Simulation summary

1. orthorhombic NbFeRuPt [Pmmm, no. 47]: r2SCAN optical absorption per unit volume of a small spherical particle in water between 400 and 700 nm 7.6 μm²/μm³, optical absorption per unit volume of a small spherical particle in water between 700 and 1350 nm 2.9 μm²/μm³
2. cubic Ba$_2$CaPtO$_6$ [Fm-3m, no. 225]: HSE06 computed E$_{gap}$ 0.8 eV
3. triclinic AgZnF$_5$ [P-1, no. 2]: r2SCAN energy offset between the first and second valence bands 0.44 eV
4. BaBe2SnCl8 [R-3]: r²SCAN + spin-orbit coupling VB spin splitting 0.00 meV, valence-band spin-splitting strength α$_v$ 0.00 eV Å, Δ$_{SO}$ (conduction band) 0.43 eV, CB spin splitting 0.00 meV, conduction-band spin-splitting coefficient α 0.00 eV Å
5. tetragonal SrMgZnGa$_2$ [I-4m2, no. 119]: r2SCAN position of the reflectivity dip 700 nm, reflectivity at the dip 43 %
6. tetragonal AgInS$_2$: r²SCAN + spin-orbit coupling VB spin splitting 2 meV, valence-band spin-splitting strength α$_v$ 0.08 eV Å, CB spin splitting 0.00 meV, conduction-band spin-splitting coefficient α 0.06 eV Å
7. tetragonal Mn$_2$TiSi [P4/mmm, no. 123]: r2SCAN V$_{zz}$ at the Mn nucleus -4.36 ×10²¹ V/m², electric field gradient asymmetry η at the manganese nucleus 0.08, Mn quadrupolar coupling magnitude 34.8 MHz, highest nuclear quadrupole resonance frequency of manganese 10.4 MHz, V$_{zz}$ at the Ti nucleus -2.66 ×10²¹ V/m², electric field gradient asymmetry η at the titanium nucleus 0.00
8. NaGaH3BP2O10 [C2/c]: r2SCAN volume 10 Å3/atom
9. orthorhombic Nb$_2$FeSi$_2$ [Immm, no. 71]: r2SCAN optical reflectivity R at 450 nm 49 %, optical reflectivity R at 550 nm 49 %, optical reflectivity R at 633 nm 51 %, optical reflectivity R at 650 nm 52 %
10. monoclinic BePuF$_5$ [C2/c, no. 15]: r2SCAN magnetic moment on the plutonium atom 4.39 μB
11. triclinic VOF$_2$ [P1, no. 1]: r²SCAN+U Pugh's ratio B/G 0.66, longitudinal acoustic velocity 5.09 km s⁻¹, transverse sound velocity 3.60 km s⁻¹, average elastic wave velocity v$_m$ 3.90 km s⁻¹, Debye temp. 502 K, κ$_L$,min 1.3 W m-1 K-1
12. tetragonal EuGaAl$_3$ [I4mm, no. 107]: r2SCAN optical absorption per unit volume of a small spherical particle in water between 400 and 700 nm 10 μm²/μm³, optical absorption per unit volume of a small spherical particle in water between 700 and 1350 nm 4.9 μm²/μm³
13. monoclinic LiScGa$_2$Cl$_6$ [P2$_1$/c, no. 14]: r2SCAN electron density-of-states effective mass 2.7 mₑ, conduction band effective density of states N$_c$ at 300 K 1.1e+20 per cm³, E$_{CB2}$ − E$_{CB1}$ 0.05 eV, hole effective mass m$_p$* 1.9 mₑ, density of states effective mass of holes 3.1 mₑ, effective density of states at the valence band edge at 300 K 1.4e+20 per cm³
14. SrMnRhGe2 [I-4m2]: r2SCAN shortest Mn–Ge bond length 2.50 angstrom, shortest Rh–Ge bond length 2.50 angstrom, shortest Sr–Ge bond length 3.26 angstrom
15. Ba8In2P [C2/m]: r2SCAN net magnetic moment μ 0.0 μB/atom
16. monoclinic Ag$_3$Bi$_2$GeTe$_6$ [C2/m, no. 12]: r²SCAN+rVV10 mean atoms-in-molecules (AIM) charge on Ag 0.22 e, mean atoms-in-molecules (AIM) charge on Bi 0.74 e, mean atoms-in-molecules (AIM) charge on Ge 0.44 e, mean atoms-in-molecules (AIM) charge on Te -0.43 e
17. orthorhombic TlNiPtO$_4$ [Imma, no. 74]: r²SCAN+U net magnetization 0.19 T, electron spin polarisation at ε$_F$ -6 %
18. AuSBr [P21/c]: r²SCAN+rVV10 mean atoms-in-molecules (AIM) charge on Au 0.46 e, mean atoms-in-molecules (AIM) charge on S -0.16 e, mean atoms-in-molecules (AIM) charge on Br -0.30 e
19. orthorhombic Li$_2$CoSi$_2$O$_6$ [Fdd2, no. 43]: r²SCAN+U energy above the convex hull 11 meV/atom, density 3.02 g/cm³
20. ZrFe4Rh [F-43m]: r2SCAN elastic stiffness C11 264 GPa, elastic stiffness C12 128 GPa, elastic stiffness C44 89.2 GPa
21. Sr2BiAmO6 [P21/c]: r2SCAN Am 5f orbital occupancy per atom 5.9, VBM-referenced center of mass of the occupied Am 5f partial DOS -1.33 eV, O 2p orbital occupancy per atom 4.9, VBM-referenced center of mass of the occupied O 2p partial DOS -2.67 eV
22. tetragonal Ca$_2$MnRh$_3$As$_4$ [P-4m2, no. 115]: r2SCAN Mn quadrupolar coupling magnitude 10.2 MHz, highest nuclear quadrupole resonance frequency of manganese 2.80 MHz
23. triclinic V$_2$O$_3$ [P1, no. 1]: r²SCAN+U shear modulus G 72.5 GPa, Young's modulus of elasticity 190 GPa, Poisson's ratio σ 0.31, density 4.80 g/cm³, K 151 GPa, A$_U$ 0.71 [experiment: V2O3 (R-3c): bulk modulus 173.5 GPa; V2O3 (corundum, R-3c): density 4.87 g/cm³ (given as specific gravity); V2O3 (α-Al2O3 type (trigonal), R-3c): shear modulus 80.18 GPa (single crystal, 273 K, Hill average, ultrasonic pulse), Poisson's ratio 0.294 (single crystal, 298 K, Hill average, ultrasonic pulse)]
24. monoclinic Na$_2$ZrSb$_2$Se$_6$ [C2/m, no. 12]: HSE06 computed E$_{gap}$ 1.6 eV